Simulation summary

[PBEsol on HSE06 geometries] monoclinic HfO2 [P2_1/c], Nb(Hf)-Si(Hf), charge 0, spin 1/2, about C1 symmetry, nucleus: Hf with 7 O at 2.09 to 2.25 Å, 3.44 Å from the atom with the most spin: net spin on the atom (in its Voronoi cell) = 0.013 electrons
[PBEsol on HSE06 geometries] 4H-SiC, Sc(Si)-V(C), 4H polytype, charge -2, spin 1/2, on the hexagonal site of C and the quasi-cubic site of Si, about Cs symmetry, nucleus: Si with 4 C at 1.88 to 1.89 Å, 5.15 Å from the atom with the most spin, mean of 2 alike: net spin on the atom (in its Voronoi cell) = 0.022 electrons
[r2SCAN on HSE06 geometries] HfZrO4 [Pc], W on Hf's site next to a vacancy of Hf, polar orthorhombic phase, Hf and Zr in alternate (001) planes, charge -1, spin 1/2, about C1 symmetry, nucleus: Hf with 7 O at 2.02 to 2.26 Å, 2.12 Å from the atom with the most spin (remark: this charge is never the stable one): net spin on the atom (in its Voronoi cell) = -0.013 electrons